{"formula": "Co₂NiCu", "sg": "No. 139", "xc": "WC", "magnetization M [μB/atom]": 1.0}